{"formula": "PbVO3", "sg": "P4mm", "xc": "r²SCAN", "magnetization M [μ_B/atom]": 0.00}
{"formula": "Ag2ZnGeSe4", "sg": "I-42m", "xc": "HSE06", "magnetization M [μ_B/atom]": 0.00}
{"formula": "tetragonal NaLiGeWN4", "sg": "I-4", "xc": "r²SCAN", "magnetization M [μ_B/atom]": 0.00}
{"formula": "triclinic Lu16W7ReO47N", "sg": "P1", "xc": "r2SCANh", "magnetization M [μ_B/atom]": 0.00}
{"formula": "orthorhombic Hf7Rh2B10", "sg": "Cmmm", "xc": "r²SCAN", "magnetization M [μ_B/atom]": 0.00}
{"formula": "SrHgTe2", "sg": "Pnnm", "xc": "r²SCAN", "magnetization M [μ_B/atom]": 0.00}
{"formula": "tetragonal Na3Pd13Si2", "sg": "P4/mmm", "xc": "r²SCAN", "remark": "the magnetic order is undecided", "magnetization M [μ_B/atom]": 0.07}
{"formula": "orthorhombic Cu5TeS2", "sg": "Cmc21", "xc": "r²SCAN", "magnetization M [μ_B/atom]": 0.00}
{"formula": "monoclinic Li2As7Te12", "sg": "C2/m", "xc": "r²SCAN", "magnetization M [μ_B/atom]": 0.00}
{"formula": "hexagonal Ta2WB2C2", "sg": "P-6m2", "xc": "r²SCAN", "magnetization M [μ_B/atom]": 0.00}
{"formula": "scheelite-type yttrium vanadate", "xc": "HSE06", "magnetization M [μ_B/atom]": 0.00}
{"formula": "cubic VCoGa2", "sg": "Fm-3m", "xc": "r2SCAN+rVV10", "magnetization M [μ_B/atom]": 0.69}
{"formula": "Hg2Zn2Se3S", "sg": "C2", "xc": "HSEsol", "magnetization M [μ_B/atom]": 0.00}
{"formula": "rhombohedral YZrRe3Os", "sg": "R3m", "xc": "r²SCAN", "magnetization M [μ_B/atom]": 0.00}
{"formula": "trigonal GaTeI", "sg": "P3m1", "xc": "r2SCAN+D4", "magnetization M [μ_B/atom]": 0.00}
{"formula": "monoclinic Cs4Na3CaSbTe3", "sg": "C2/m", "xc": "HSE06+D3", "magnetization M [μ_B/atom]": 0.00}
{"formula": "hexagonal Zr5Sb4", "sg": "P63/mcm", "xc": "GGA-PBEsol", "magnetization M [μ_B/atom]": 0.00}
{"formula": "monoclinic Rb2CuNbOTe3", "sg": "P21/c", "xc": "r²SCAN", "magnetization M [μ_B/atom]": 0.00}
{"formula": "orthorhombic HfTa3Si2", "sg": "Fmm2", "xc": "r²SCAN", "magnetization M [μ_B/atom]": 0.00}
{"formula": "Ba2Sr2O(O2)3", "sg": "P4/mmm", "xc": "HSE06", "magnetization M [μ_B/atom]": 0.00}
{"formula": "NaCaP", "sg": "F-43m", "xc": "r²SCAN", "magnetization M [μ_B/atom]": 0.00}
{"formula": "cubic KBaPt4", "sg": "F-43m", "xc": "r²SCAN", "magnetization M [μ_B/atom]": 0.00}
{"formula": "orthorhombic SrSc2Sn2Se", "sg": "Pmmn", "xc": "r2SCAN+rVV10", "magnetization M [μ_B/atom]": 0.00}
{"formula": "orthorhombic Ti13W2O32", "sg": "Fmmm", "xc": "r2SCAN+rVV10", "magnetization M [μ_B/atom]": 0.00}
{"formula": "orthorhombic HgAlSiAs3", "sg": "C222", "xc": "r2SCAN+rVV10", "magnetization M [μ_B/atom]": 0.00}
{"formula": "monoclinic AgAuInGaO4", "sg": "P21/m", "xc": "HSE06", "magnetization M [μ_B/atom]": 0.00}
{"formula": "orthorhombic VRh2", "sg": "Immm", "xc": "r²SCAN", "magnetization M [μ_B/atom]": 0.00}
{"formula": "BaPdSi", "sg": "P-6m2", "xc": "r2SCAN+rVV10", "magnetization M [μ_B/atom]": 0.12}
{"formula": "cubic Ra3Ba13O16", "sg": "Im-3m", "xc": "r²SCAN", "magnetization M [μ_B/atom]": 0.00}
{"formula": "tetragonal tetratantalum hafnium pentacarbide", "sg": "I4/m", "xc": "r²SCAN", "magnetization M [μ_B/atom]": 0.00}
{"formula": "rhombohedral SrCaSeS", "sg": "R3m", "xc": "r2SCAN+rVV10", "magnetization M [μ_B/atom]": 0.00}
{"formula": "orthorhombic Sc5Ir4Ga", "sg": "Pmma", "xc": "r²SCAN", "magnetization M [μ_B/atom]": 0.00}